First-principles data

hybrid DFT (HSE06) predicts that TiRuAl2 (space group F-43m) (at 4 GPa) has a lowest optical-branch frequency at the BZ center (negative for an imaginary mode) of 205.9 cm^-1.
SOGGA gives MgGa2Te4 (space group P-42m) a lowest optical-branch frequency at the BZ center (negative for an imaginary mode) of 46.39 cm^-1.
optPBE-vdW predicts that NaAuICl (space group R3m) has a lowest optical-branch frequency at the BZ center (negative for an imaginary mode) of 48.24 cm^-1.
DFT (r2SCAN) gives MnCoNiAl (space group F-43m) a lowest optical-branch frequency at the BZ center (negative for an imaginary mode) of 240.4 cm^-1.
PET-OMat-S (machine-learned potential) predicts that TaW2Ge6 (space group C222) has a lowest optical-branch frequency at the BZ center (negative for an imaginary mode) of 101.5 cm^-1.
DFT (PBEsol) predicts that Zn6TiO8 (space group Fm-3m) has a lowest optical-branch frequency at the BZ center (negative for an imaginary mode) of 60.38 cm^-1, a ⟨ε∞⟩ of 5.314, a n∞ (orientational average) of 2.305 and a Δn (ne − no) of 0.000.
HISS predicts that Cu6In2N (space group Fm-3m) has a lowest optical-branch frequency at the BZ center (negative for an imaginary mode) of 53.40 cm^-1.
rVV10 gives Ti3SSe5 (space group P3m1) a lowest optical-branch frequency at the BZ center (negative for an imaginary mode) of 24.70 cm^-1.